DFT results

Formula & Functional & Result \\
\hline
(10$\bar{1}$1) grain-boundary interface in ruthenium & r2SCAN & grain boundary formation energy 0.571 J m⁻²; excess volume V$_{ex}$ 0.0591 angstrom; grain boundary specific resistivity 0.2857 fΩ m² \\
Σ27(115) GB in Cu & r2SCAN & grain boundary formation energy 0.805 J m⁻²; excess volume V$_{ex}$ 0.174 angstrom; grain boundary specific resistivity 0.0819 fΩ m² \\
a Σ11(113) grain boundary in Mo & r2SCAN & grain boundary formation energy 2.04 J m⁻²; excess volume V$_{ex}$ 0.305 angstrom; grain boundary specific resistivity 0.8152 fΩ m² \\
Rh Σ5(210) STGB & PET-MAD (a learned potential) & grain boundary formation energy 1.37 J m⁻²; excess volume V$_{ex}$ 0.352 angstrom \\
Ir Σ19(116) grain boundary & PET-MAD (a learned potential) & grain boundary formation energy 1.54 J m⁻²; excess volume V$_{ex}$ 0.264 angstrom \\